Computed values

When an In atom (with a share of the trapped electrons; neighbours O at 2.15, 2.15 and 2.15 Å; nearest metal Ga at 2.67 Å; 2.5 Å from the defect) at interstitial H (charge -1; as a hydroxyl; nearest metals Ga at 2.4 Å, In at 2.5 Å, Ga at 3.0 Å, In at 3.3 Å and Ga at 3.3 Å) in amorphous multicomponent oxide with In, Ga and Zn cations in a mole ratio of 1:2:1 is calculated with r²SCAN (remark: a learned potential made the glass; metals trap two of the electrons, and in HSE06 such forms are almost never as stable as charge +1; includes a lasting rearrangement of the glass), the sphere-projected s population difference for the same atom (defective minus defect-free) is 0.15.

When a Zn atom (with a share of the trapped electrons; neighbours O at 1.95, 2.05 and 2.42 Å; nearest metal In at 2.73 Å; 3.73 Å from the defect) at interstitial H (charge -1; as a hydroxyl; nearest metals Ga at 2.3 Å, Ga at 2.8 Å, In at 2.9 Å, Zn at 2.9 Å and In at 3.3 Å) in amorphous multicomponent oxide with In, Ga and Zn cations in a mole ratio of 2:2:1 is calculated with r²SCAN (remark: a learned potential made the glass; metals trap two of the electrons, and in HSE06 such forms are almost never as stable as charge +1; includes a lasting rearrangement of the glass), the sphere-projected s population difference for the same atom (defective minus defect-free) is 0.07.

When an In atom (with a share of the trapped electrons; neighbours O at 2.02, 2.14 and 2.19 Å; nearest metal Ga at 2.77 Å; 2.6 Å from the defect) at interstitial H (charge -1; as a hydroxyl; nearest metals In at 2.6 Å, In at 2.6 Å, Zn at 2.7 Å, In at 2.8 Å and In at 2.8 Å) in amorphous multicomponent oxide with In, Ga and Zn cations in a mole ratio of 4:1:1 is calculated with r²SCAN (remark: a learned potential made the glass; metals trap two of the electrons, and in HSE06 such forms are almost never as stable as charge +1), the sphere-projected s population difference for the same atom (defective minus defect-free) is 0.14.

When an In atom (with a share of the trapped electrons; neighbours O at 2.08, 2.13 and 2.29 Å; nearest metal In at 3.08 Å; 1.74 Å from the defect) at an O vacancy (charge 0; the missing O was bonded to 2 In and 1 Ga; nearest metals In at 1.7 Å, In at 2.1 Å, Ga at 2.4 Å, Ga at 3.1 Å and Ga at 3.4 Å) in InGaZnO₄ quenched into the amorphous state at 270 K ps⁻¹ is calculated with r²SCAN (remark: a learned potential made the glass; the structure isn't a minimum in HSE06), the sphere-projected s population difference for the same atom (defective minus defect-free) is 0.17.

We ran r²SCAN on an In atom (with a share of the trapped electrons; neighbours O at 2.15, 2.17, 2.24 and 2.28 Å; nearest metal In at 3.05 Å; 2.03 Å from the defect) at an O vacancy (charge 0; the missing O was bonded to 4 In; nearest metals In at 2.0 Å, In at 2.0 Å, In at 2.5 Å, In at 3.0 Å and Zn at 3.4 Å) in amorphous multicomponent oxide with In, Ga and Zn cations in a mole ratio of 10:1:1 (remark: a learned potential made the glass; it may ionize in a larger cell) and found that its sphere-projected s population difference for the same atom (defective minus defect-free) is 0.11.

We ran r²SCAN on an In atom (with a share of the trapped electrons; neighbours O at 2.07, 2.15, 2.16 and 2.19 Å; nearest metal In at 2.87 Å; 2.19 Å from the defect) at an O vacancy (charge 0; the missing O was bonded to 4 In; nearest metals In at 1.8 Å, In at 2.2 Å, In at 2.3 Å, In at 2.4 Å and Ga at 3.6 Å) in amorphous In-Ga oxide (In:Ga = 3:1) (remark: a learned potential made the glass) and found that its sphere-projected s population difference for the same atom (defective minus defect-free) is 0.08.

We ran r²SCAN on an In atom (with a share of the trapped electrons; neighbours O at 2.18, 2.18, 2.18 and 2.21 Å; nearest metal In at 2.82 Å; 1.88 Å from the defect) at an O vacancy holding one H (charge -1; as H on metal; the missing O was bonded to 2 In and 1 Ga; nearest metals In at 1.4 Å, In at 1.9 Å, Ga at 2.2 Å, In at 3.4 Å and In at 3.4 Å) in amorphous In-Ga mixed oxide with a molar In-to-Ga ratio of 2:1 (remark: a learned potential made the glass; metals trap two of the electrons, and in HSE06 such forms are almost never as stable as charge +1) and found that its sphere-projected s population difference for the same atom (defective minus defect-free) is 0.10.

When a Ga atom (with a share of the trapped electrons; neighbours O at 1.83, 1.89 and 1.97 Å; nearest metal Ga at 2.45 Å; 1.73 Å from the defect) at an O vacancy (charge 0; the missing O was bonded to 3 Ga; nearest metals Ga at 1.3 Å, Ga at 1.7 Å, Ga at 3.0 Å, Ga at 3.2 Å and Ga at 3.3 Å) in Ga₂O₃ (amorphous) is calculated with r²SCAN (remark: a learned potential made the glass; includes a lasting rearrangement of the glass), the sphere-projected s population difference for the same atom (defective minus defect-free) is 0.10.

We ran r²SCAN on a Ga atom (with a share of the trapped electrons; neighbours O at 1.87, 1.90 and 1.97 Å; nearest metal In at 2.65 Å; 1.51 Å from the defect) at an O vacancy (charge 0; the missing O was bonded to 1 In and 2 Ga; nearest metals Ga at 1.5 Å, In at 1.7 Å, Ga at 2.9 Å, In at 3.0 Å and Zn at 3.2 Å) in amorphous multicomponent oxide with In, Ga and Zn cations in a mole ratio of 4:2:3 (remark: a learned potential made the glass) and found that its sphere-projected s population difference for the same atom (defective minus defect-free) is 0.09.

When a Zn atom (with a share of the trapped electrons; neighbours O at 1.98, 1.99 and 2.02 Å; nearest metal Ga at 2.36 Å; 4.23 Å from the defect) at an O vacancy holding one H (charge -1; as H on metal; the missing O was bonded to 2 In, 1 Ga and 1 Zn; nearest metals Ga at 1.8 Å, In at 1.9 Å, Zn at 2.6 Å, In at 3.0 Å and Ga at 3.6 Å) in amorphous multicomponent oxide with In, Ga and Zn cations in a mole ratio of 1:3:2 is calculated with r²SCAN (remark: a learned potential made the glass; it may ionize in a larger cell; metals trap two of the electrons, and in HSE06 such forms are almost never as stable as charge +1), the sphere-projected s population difference for the same atom (defective minus defect-free) is 0.09.

We ran r²SCAN on an In atom (with a share of the trapped electrons; neighbours O at 2.08, 2.16, 2.17 and 2.57 Å; nearest metal Zn at 3.14 Å; 3.02 Å from the defect) at interstitial H (charge -1; as a hydroxyl; nearest metals Zn at 2.5 Å, Ga at 2.9 Å, In at 2.9 Å, Ga at 2.9 Å and In at 3.0 Å) in amorphous multicomponent oxide with In, Ga and Zn cations in a mole ratio of 3:1:2 (remark: a learned potential made the glass; it may ionize in a larger cell; metals trap two of the electrons, and in HSE06 such forms are almost never as stable as charge +1) and found that its sphere-projected s population difference for the same atom (defective minus defect-free) is 0.18.

We ran r²SCAN on an In atom (with a share of the trapped electrons; neighbours O at 2.16, 2.18, 2.22 and 2.26 Å; nearest metal In at 2.80 Å; 3.87 Å from the defect) at interstitial H (charge -1; as a hydroxyl; nearest metals In at 2.6 Å, In at 2.7 Å, Zn at 2.8 Å, Ga at 2.8 Å and Zn at 3.2 Å) in amorphous multicomponent oxide with In, Ga and Zn cations in a mole ratio of 2:1:1 (remark: a learned potential made the glass; it may ionize in a larger cell; metals trap two of the electrons, and in HSE06 such forms are almost never as stable as charge +1) and found that its sphere-projected s population difference for the same atom (defective minus defect-free) is 0.07.

We ran r²SCAN on a Ga atom (with a share of the trapped electrons; neighbours O at 1.84, 1.89 and 1.95 Å; nearest metal Zn at 2.34 Å; 2.46 Å from the defect) at an O vacancy holding one H (charge -1; as H on metal; the missing O was bonded to 2 Ga and 1 Zn; nearest metals Ga at 1.7 Å, Zn at 1.8 Å, Ga at 2.5 Å, Zn at 3.1 Å and Zn at 3.3 Å) in amorphous Ga-Zn mixed oxide with a molar Ga-to-Zn ratio of 1:5 (remark: a learned potential made the glass; metals trap two of the electrons, and in HSE06 such forms are almost never as stable as charge +1) and found that its sphere-projected s population difference for the same atom (defective minus defect-free) is 0.09.

We ran r²SCAN on an In atom (with a share of the trapped electrons; neighbours O at 2.14, 2.15 and 2.17 Å; nearest metal Zn at 2.63 Å; 1.3 Å from the defect) at an O vacancy (charge 0; the missing O was bonded to 1 In and 3 Zn; nearest metals In at 1.3 Å, Zn at 1.7 Å, Zn at 2.4 Å, Zn at 2.6 Å and Zn at 3.5 Å) in amorphous In-Zn oxide (In:Zn = 1:2) (remark: a learned potential made the glass) and found that its sphere-projected s population difference for the same atom (defective minus defect-free) is 0.18.

We ran r²SCAN on an In atom (with a share of the trapped electrons; neighbours O at 2.08, 2.24 and 2.26 Å; nearest metal In at 2.93 Å; 1.35 Å from the defect) at an O vacancy (charge 0; the missing O was bonded to 3 In; nearest metals In at 1.3 Å, In at 2.2 Å, In at 3.0 Å, Zn at 3.3 Å and In at 3.3 Å) in amorphous In-Ga-Zn oxide (In:Ga:Zn = 5:1:6) (remark: a learned potential made the glass; includes a lasting rearrangement of the glass) and found that its sphere-projected s population difference for the same atom (defective minus defect-free) is 0.24.

We ran r²SCAN on an In atom (with a share of the trapped electrons; neighbours O at 2.16, 2.22, 2.25, 2.32 and 2.33 Å; nearest metal In at 2.88 Å; 1.8 Å from the defect) at an O vacancy (charge 0; the missing O was bonded to 3 In; nearest metals In at 1.7 Å, In at 1.8 Å, In at 2.2 Å, In at 3.2 Å and Ga at 3.6 Å) in amorphous In-Ga-Zn oxide (In:Ga:Zn = 3:1:1) (remark: a learned potential made the glass) and found that its sphere-projected s population difference for the same atom (defective minus defect-free) is 0.09.